At the DFT (PBE) level, hexagonal Co$_{4}$PrB (P6/mmm, hexagonal) shows an enthalpy of formation of -0.19 eV atom⁻¹.
According to DFT (PBEsol), orthorhombic InTl$_{2}$I$_{3}$ (Cmmm, orthorhombic) has an enthalpy of formation of -0.66 eV atom⁻¹.
According to DFT (PBEsol), tetragonal Zn$_{3}$SSe$_{2}$ (I$\bar{4}$m2, tetragonal) has an enthalpy of formation of -0.71 eV atom⁻¹.
According to DFT (PBE), tetragonal ordered Hf$_{0.5}$Zr$_{0.5}$O$_{2}$ (I4$_{1}$/a, tetragonal) (remark: doubtful: it includes the strain energy of another functional's geometry) has an enthalpy of formation of -3.47 eV atom⁻¹.
At the DFT (PBE) level, Mn2Pd3Sn (P-3m1) shows an enthalpy of formation of -0.31 eV atom⁻¹.
At the r²SCAN+D3(BJ) level, monoclinic Mo$_{2}$W$_{2}$Se$_{7}$Te (Pm, monoclinic) shows an enthalpy of formation of -0.61 eV atom⁻¹.
At the DFT (PBE) level, tetragonal VTaO$_{5}$ (I4mm, tetragonal) (remark: doubtful: it includes the strain energy of another functional's geometry) shows an enthalpy of formation of -2.50 eV atom⁻¹.
At the DFT (PBE) level, Ti2TaNbSi8 (Cm) (remark: doubtful: it includes the strain energy of another functional's geometry) shows an enthalpy of formation of -0.44 eV atom⁻¹.
According to DFT (PBEsol), hexagonal Al$_{2}$Pd$_{2}$ZrHf (P$\bar{6}$2m, hexagonal) has an enthalpy of formation of -0.77 eV atom⁻¹.
At the DFT (PBEsol) level, monoclinic Ti$_{2}$FeS$_{2}$Se$_{2}$ (C2/m, monoclinic) shows an enthalpy of formation of -1.12 eV atom⁻¹.
According to PET-OMAD-S (machine-learned potential), an ultrathin sheet of HfSrTe$_{6}$ has an enthalpy of formation of -0.66 eV atom⁻¹.
At the DFT-LDA level, Os4GeSi3 (R3) shows an enthalpy of formation of -0.25 eV atom⁻¹.